Within HSE06 on r²SCAN geometries, InAlP₂:O (space group P-4m2) with O substituting 6.25% of P, [O_P] = 1.4×10²¹ cm⁻³ (ordered alloy, periodic array of neutral dopants, at the undoped r2SCAN lattice, no spin-orbit coupling) (remark: not checked against measurements) is found to have a theoretical mean energy of the minority-spin impurity band in the gap (above the valence band edge) of 1.57 eV, a theoretical bottom of the minority-spin impurity band in the gap (above the valence band edge) of 1.12 eV, a theoretical top of the minority-spin impurity band in the gap (above the valence band edge) of 1.64 eV, a filling of the minority-spin impurity band in the gap of 0.0 %, a share on O of the minority-spin impurity band in the gap of 10 % and a share on O's neighbors of the minority-spin impurity band in the gap of 45 %.
a vacuum-separated ZrO₂ (111) slab containing 6 cation layers and constructed from the monoclinic structure (space group P21/c) (bare, doped with 1 Ge for Zr per 49 Å² cell, dopants in the second cation layer) was studied in LDA on r²SCAN+rVV10 geometries (remark: the same calculation in r2SCAN+rVV10 missed its lab check), where its segregation energy from the film's middle (negative if favorable) equals -0.388 eV per Ge.
SiH₃Cl* → SiH₂Cl* + H* on the Si-terminated TaSi₂(10-12) surface with 3.9 N(CH₃)₂/nm² preadsorbed (1.53 nm² cell) was studied in optB88-vdW//rev-vdW-DF2 (remark: the same calculation in rev-vdW-DF2 missed its lab check on clean surfaces' barriers; the surface itself rearranges; the layer rearranges into a higher form than its reference, and a lower one may exist; the saddle has no imaginary mode on a rigid slab), where its reverse activation barrier from the separately adsorbed products equals 0.64 eV.
6-layer MoS₂ in the AbA/BcB/AbA/BcB/CaC/AbA stacking order (sites lettered from the bottom, anions in capitals) was studied in rev-vdW-DF2 (remark: not checked against measurements; this method probably binds layers somewhat too strongly), where its interlayer binding energy (per interface) equals 22.66 meV/Å².
diffusive transport of fluorine along the Σ5[001](210) symmetric tilt GB in tungsten (bcc) was studied in RPBE (remark: the same calculation in r2SCAN missed its lab check), where its migration barrier of the interstitial F (along [001]) equals 0.54 eV and its migration barrier of the interstitial F (along [1-20]) equals 2.00 eV.
substitutionally Hf-doped MgZnO₂ (Pmc21), Hf_Zn on 3.12% of the Zn sites, 6.6×10²⁰ cm⁻³ (ordered alloy, periodic array of neutral dopants, at the undoped r2SCAN lattice, no spin-orbit coupling) was studied in LAK on r²SCAN geometries (remark: not checked against measurements), where its shift on doping of the lowest level into which the valence band edge splits equals -0.036 eV, its spectral weight of the lowest level into which the valence band edge splits equals 13 %, its shift on doping of the second-lowest level into which the valence band edge splits equals 0.007 eV and its spectral weight of the second-lowest level into which the valence band edge splits equals 68 %.
Within G0W0@ωB97X-D3(BJ)//ωB97X-D3(BJ), gaseous Ni(OH)(iPr-amd) (name: (N,N'-diisopropylacetamidinato)(hydroxo)nickel) (remark: not checked against measurements) is found to have a binding energy of occupied level 37 (counted from the highest, with levels of like energy grouped) of 15.5 eV, a binding energy of occupied level 38 (counted from the highest, with levels of like energy grouped) of 16.3 eV, a binding energy of occupied level 39 (counted from the highest, with levels of like energy grouped) of 16.4 eV, a binding energy of occupied level 40 (counted from the highest, with levels of like energy grouped) of 16.9 eV, a binding energy of occupied level 41 (counted from the highest, with levels of like energy grouped) of 17.5 eV and a binding energy of occupied level 42 (counted from the highest, with levels of like energy grouped) of 18.9 eV.
Within RPBE, Cl diffusion along the coincidence interface of Cu(111) with Al-terminated wurtzite AlN(0001) (matched at 13:9 surface cells, rotated by 13.9°, AlN strained by -2.2% and -2.2%) (remark: the same calculation in r2SCAN missed its lab check; an idealized interface) is found to have an energy of the substitutional Cl above the most stable state of Cl there of 0.00 eV, an energy of the pair of substitutional Cl and a vacancy on Cu sites above the most stable state of Cl there of 0.45 eV and an energy of the Cl interstitial or interstitialcy above the most stable state of Cl there of 1.47 eV.
Within r²SCAN+rVV10, an isolated slab with 2 metal-atom layers built from bulk non-polar Pbcn Hf₀.₅Zr₀.₅O₂ in the (111) orientation (indexed on a 4.9 × 5.7 × 5.2 Å cell, Hf and Zr in alternate planes, bare) (remark: not checked against measurements; it may have no barrier to the lower form; only metastable) is found to have a mean bond length of O bound to 2 cations (at the face with the higher vacuum level) of 1.99 Å, a mean Bader charge of O bound to 2 cations (at the face with the higher vacuum level) of -1.27 e, a mean bond length of O bound to 3 cations (at the face with the higher vacuum level) of 2.13 Å and a mean Bader charge of O bound to 3 cations (at the face with the higher vacuum level) of -1.34 e.
Within PBEsol on HSE06 geometries, the barium-tungsten pair (Ba_Hf–W_Hf) in monoclinic HfO₂ (charge -1, spin 1/2, about C1 symmetry, nucleus: Hf with 7 O at 2.04 to 2.30 Å, 3.4 Å from the atom with the most spin) is found to have a net spin on the atom (in its Voronoi cell) of 0.009 electrons.
Within r²SCAN on r²SCAN+rVV10 geometries, an N atom (in a molecule with no bond to the surface; bonded to 2 C and Si; accepting an H bond from O; one of 2 alike) of intact adsorbed SiH2(NMe2)2 on hydroxylated α-cristobalite SiO₂(101) (single silanols, 4.9 OH/nm²) (coverage 0.61 per nm²) is found to have a Bader charge of N (ground state) of -1.55 e, a Bader charge of N (with the core hole, counting its charge) of -1.35 e and an adsorbate's gain of Bader electrons with the core hole (which overstates the charge transfer) of 0.10.
Diffusion of interstitial nickel in ZrSi₂ (#63) (axes c < a < b) was studied in RPBE on r²SCAN geometries (remark: not checked against measurements), where its migration barrier (within the (010) plane) equals 2.88 eV, its upper bound on the migration barrier (in all three dimensions) equals 4.24 eV and its solution energy at the highest saddle (against bulk Ni) equals 1.94 eV.